Simulation summary

Q: What does r2SCAN give for La6Pd3PtGe4 (C2)?
A: The density is 7.623 g/cm³, the mean distance to the nearest neighbour is 2.803 Å, the lattice constant a is 6.211 Å, the lattice constant b is 18.51 Å, the lattice constant c is 6.211 Å and the β of the conventional cell is 91.60 °.

Q: What does PBEsol give for Ba2SrAu2Zn2As4 (C2/m)?
A: The density is 7.237 g/cm³, the mean distance to the nearest neighbour is 2.741 Å, the lattice constant a is 33.11 Å, the lattice constant b is 4.422 Å, the lattice constant c is 7.646 Å and the β of the conventional cell is 103.3 °.

Q: What does r2SCAN give for Ru3IrS8 (R-3)?
A: The density is 6.951 g/cm³, the mean distance to the nearest neighbour is 2.323 Å, the lattice constant a is 7.990 Å, the lattice constant c is 9.747 Å, the mean distance from Ir to its 6 nearest neighbours is 2.368 Å and the mean distance from Ru to its 6 nearest neighbours is 2.346 Å.

Task: estimate the r2SCAN result for Ti3Si2Ge4 (C2).
Answer: density 5.958 g/cm³, mean distance to the nearest neighbour 2.620 Å, lattice constant a 4.845 Å, lattice constant b 8.399 Å, lattice constant c 6.716 Å and β of the conventional cell 90.03 °

Q: What does r2SCAN give for La2Ru2Ir2AsP3 (C2)?
A: The density is 9.322 g/cm³, the mean distance to the nearest neighbour is 2.513 Å, the lattice constant a is 5.659 Å, the lattice constant b is 11.48 Å, the lattice constant c is 5.659 Å and the β of the conventional cell is 90.07 °.

Q: What does PBEsol give for Sc3TiNi3Pd (C2/c)?
A: The density is 6.307 g/cm³, the mean distance to the nearest neighbour is 2.646 Å, the lattice constant a is 6.325 Å, the lattice constant b is 12.44 Å, the lattice constant c is 6.226 Å and the β of the conventional cell is 90.50 °.

Q: What does HSE06 give for Sr2Pb4TeSe5 (C2)?
A: The density is 6.843 g/cm³, the mean distance to the nearest neighbour is 3.091 Å, the lattice constant a is 7.673 Å, the lattice constant b is 13.34 Å, the lattice constant c is 7.672 Å and the β of the conventional cell is 109.3 °.

Task: estimate the r2SCAN result for HfTa3 (P4/mmm).
Answer: density 15.85 g/cm³, mean distance to the nearest neighbour 2.906 Å, mean distance from Ta to its 8 nearest neighbours 2.906 Å and mean distance from Hf to its 8 nearest neighbours 2.906 Å

Task: estimate the r2SCAN result for La4Zr3ScBi2Sb2 (C2).
Answer: density 7.309 g/cm³, mean distance to the nearest neighbour 3.152 Å, lattice constant a 6.343 Å, lattice constant b 17.35 Å, lattice constant c 6.342 Å and β of the conventional cell 90.16 °

Q: What does r2SCAN give for VCr2C2 (Cmc21)?
A: The density is 6.494 g/cm³, the mean distance to the nearest neighbour is 1.968 Å, the lattice constant a is 2.862 Å, the lattice constant b is 9.317 Å, the lattice constant c is 6.864 Å and the mean distance from Cr to its 4 nearest neighbours is 2.015 Å.

Task: estimate the PBEsol result for Pt2Ni3Pd3Ge4Si4 (I4mm).
Answer: density 9.651 g/cm³, mean distance to the nearest neighbour 2.397 Å, lattice constant a 4.722 Å, lattice constant c 19.88 Å, mean distance from Ni to its 6 nearest neighbours 2.458 Å and mean distance from Pd to its 6 nearest neighbours 2.541 Å

Q: What does r2SCAN give for TaNbAl2F10 (C2/m)?
A: The density is 5.005 g/cm³, the mean distance to the nearest neighbour is 1.844 Å, the lattice constant a is 9.039 Å, the lattice constant b is 6.399 Å, the lattice constant c is 7.182 Å and the β of the conventional cell is 124.2 °.

Task: estimate the r2SCAN result for Si2GeO6 (C222).
Answer: density 2.856 g/cm³, mean distance to the nearest neighbour 1.623 Å, lattice constant a 5.119 Å, lattice constant b 9.025 Å, lattice constant c 5.658 Å and mean distance from Si to its 4 nearest neighbours 1.610 Å

Task: estimate the r2SCAN result for Pd4Cd4Ag (Imm2).
Answer: density 10.55 g/cm³, mean distance to the nearest neighbour 2.832 Å, lattice constant a 4.010 Å, lattice constant b 8.845 Å, lattice constant c 8.726 Å and mean distance from Ag to its 12 nearest neighbours 2.913 Å

Q: What does r2SCAN give for MnSc2FeO6 (R-3) (remark: not the ground state)?
A: The density is 4.611 g/cm³, the mean distance to the nearest neighbour is 1.960 Å, the lattice constant a is 5.275 Å, the lattice constant c is 13.30 Å and the mean distance from Sc to its 6 nearest neighbours is 2.154 Å.

Task: estimate the r2SCAN result for Nb3V3C4 (Amm2).
Answer: density 7.345 g/cm³, mean distance to the nearest neighbour 2.239 Å, lattice constant a 3.033 Å, lattice constant b 8.498 Å, lattice constant c 8.414 Å and mean distance from Nb to its 4 nearest neighbours 2.304 Å

Q: What does r2SCAN give for Sc3Hf2ZrRu3Ir3 (Imm2)?
A: The density is 12.04 g/cm³, the mean distance to the nearest neighbour is 2.786 Å, the lattice constant a is 4.569 Å, the lattice constant b is 13.70 Å, the lattice constant c is 6.450 Å and the mean distance from Zr to its 8 nearest neighbours is 2.802 Å.

Task: estimate the r2SCAN result for Pd6Te5S (R32).
Answer: density 8.672 g/cm³, mean distance to the nearest neighbour 2.720 Å, lattice constant a 7.104 Å, lattice constant c 17.20 Å, mean distance from Te to its 6 nearest neighbours 2.784 Å and mean distance from S to its 6 nearest neighbours 2.693 Å

Q: What does r2SCAN give for In2Al3GaP6 (Cm)?
A: The density is 3.501 g/cm³, the mean distance to the nearest neighbour is 2.323 Å, the lattice constant a is 13.46 Å, the lattice constant b is 3.939 Å, the lattice constant c is 11.31 Å and the β of the conventional cell is 116.4 °.

Q: What does r2SCAN give for CaMg3La2Pt4 (C222)?
A: The density is 8.761 g/cm³, the mean distance to the nearest neighbour is 2.825 Å, the lattice constant a is 5.924 Å, the lattice constant b is 12.66 Å, the lattice constant c is 5.921 Å and the mean distance from Mg to its 8 nearest neighbours is 2.853 Å.

Task: estimate the r2SCAN result for TaNb (R-3m).
Answer: density 12.28 g/cm³, mean distance to the nearest neighbour 2.834 Å, lattice constant a 5.342 Å, lattice constant c 13.49 Å, mean distance from Nb to its 6 nearest neighbours 2.690 Å and mean distance from Ta to its 6 nearest neighbours 3.008 Å

Task: estimate the HSE06 result for K4In4As3P (P1).
Answer: density 3.913 g/cm³, mean distance to the nearest neighbour 2.889 Å, lattice constant a 5.952 Å, lattice constant b 8.524 Å, lattice constant c 8.965 Å and mean distance from P to its 3 nearest neighbours 2.658 Å

Q: What does r2SCAN give for W2Ir3RhAl2 (I4mm)?
A: The density is 16.24 g/cm³, the mean distance to the nearest neighbour is 2.614 Å, the lattice constant a is 4.009 Å, the lattice constant c is 14.02 Å, the mean distance from Rh to its 12 nearest neighbours is 2.720 Å and the mean distance from Ir to its 12 nearest neighbours is 2.721 Å.

Task: estimate the r²SCAN+rVV10 result for Ge2Bi3SbSe8 (Pm).
Answer: density 6.693 g/cm³, mean distance to the nearest neighbour 2.782 Å, lattice constant a 7.014 Å, lattice constant b 4.050 Å, lattice constant c 13.53 Å and β of the conventional cell 100.0 °

Q: What does r2SCAN give for BaCu2InSe2S2 (Fmm2)?
A: The density is 5.229 g/cm³, the mean distance to the nearest neighbour is 2.553 Å, the lattice constant a is 9.453 Å, the lattice constant b is 9.528 Å, the lattice constant c is 8.480 Å and the mean distance from S to its 3 nearest neighbours is 2.464 Å.

Task: estimate the r2SCAN result for Ag7AuAlGeSb (Cm).
Answer: density 9.889 g/cm³, mean distance to the nearest neighbour 2.815 Å, lattice constant a 14.90 Å, lattice constant b 4.115 Å, lattice constant c 6.702 Å and β of the conventional cell 106.6 °

Q: What does r2SCAN give for Ba3SrZn8Al2Sn6 (Fmm2)?
A: The density is 6.123 g/cm³, the mean distance to the nearest neighbour is 2.884 Å, the lattice constant a is 9.183 Å, the lattice constant b is 9.195 Å, the lattice constant c is 22.98 Å and the mean distance from Ba to its 16 nearest neighbours is 3.602 Å.

Task: estimate the r2SCAN result for Zr4TaNbSi4 (P4/m).
Answer: density 7.054 g/cm³, mean distance to the nearest neighbour 2.592 Å, lattice constant a 6.870 Å, lattice constant c 3.746 Å, mean distance from Ta to its 4 nearest neighbours 2.712 Å and mean distance from Nb to its 4 nearest neighbours 2.721 Å

Task: estimate the r2SCAN result for Zr3NiLiCuAl3 (P-62c).
Answer: density 5.392 g/cm³, mean distance to the nearest neighbour 2.568 Å, lattice constant a 6.537 Å, lattice constant c 8.052 Å, mean distance from Cu to its 9 nearest neighbours 2.727 Å and mean distance from Li to its 9 nearest neighbours 2.742 Å

Q: What does HSE06 give for ZnCd4SeS4 (P1)?
A: The density is 4.809 g/cm³, the mean distance to the nearest neighbour is 2.464 Å, the lattice constant a is 5.845 Å, the lattice constant b is 7.140 Å, the lattice constant c is 7.158 Å and the mean distance from Se to its 4 nearest neighbours is 2.603 Å.

Q: What does r2SCAN give for Ir2ZnGa (Cmmm)?
A: The density is 15.83 g/cm³, the mean distance to the nearest neighbour is 2.599 Å and the mean distance from Ga to its 8 nearest neighbours is 2.592 Å.

Q: What does r2SCAN give for Ba2Sr6Mg (Immm)?
A: The density is 2.878 g/cm³, the mean distance to the nearest neighbour is 3.987 Å, the lattice constant a is 5.003 Å, the lattice constant b is 13.69 Å, the lattice constant c is 13.90 Å and the mean distance from Ba to its 14 nearest neighbours is 4.412 Å.